Simulation summary

Formula; Space group; System; Method; Remark; Highest phonon wavenumber at q = 0 (without LO–TO splitting) [cm-1]
Pd2VNb; P4/mmm, No. 123; -; GGA-PBEsol; without LO-TO splitting; 248
Ag2MgGeSe4; I-4, No. 82; +1.6% [100] uniaxial strain; r²SCAN; without LO-TO splitting; 282
PtHf2S5Se; P3m1, No. 156; -1% [1-100] uniaxial strain; rVV10; without LO-TO splitting; 321
InBPSb; R3m, No. 160; -; vdW-DF3-opt1; without LO-TO splitting; 670
CsRbH2I4; I422; -; DFT-LDA; without LO-TO splitting; 1023
BiOsNb; F-43m, No. 216; -; PET-OMat-S (machine-learned potential); without LO-TO splitting; 173
Ga4CdP4Se; R3m, No. 160; -1% [0001] uniaxial strain; r²SCAN; without LO-TO splitting; 379
Zr2AgAuZn2; P-6m2; at 5 GPa; GGA-PBEsol; without LO-TO splitting; 245
CsKLi2ZrSe4; P2; -1% uniaxial strain along [100]; GGA-PBEsol; without LO-TO splitting; 414
VLuN2; P63/mmc, No. 194; keeping the LuNbN2 lattice; GGA-PBEsol; without LO-TO splitting; 616
Pd3NbMg2; P4/mmm, No. 123; +2% equibiaxial strain in (100); HSE; without LO-TO splitting; 273
HgCdBeSe3; P3m1, No. 156; -; r²SCAN; without LO-TO splitting; 525